First-principles data

| Formula | Space group | Theory | Theoretical VBM–CBM gap [eV] |
|---|---|---|---|
| MgAu2O4 | I41/a | HSE06 | 2.95 |